DFT results

1. Ta3N5 [Cmcm], (001) surface, 5.1 Å film: HSE06@PBE electron affinity 3.97 eV
2. ordered W0.5Mo0.5N [P3m1, trigonal], ε_biaxial = -1.6%, strain plane (0001): revPBE density of states within about 0.4 eV of the Fermi level 0.382 states/eV per atom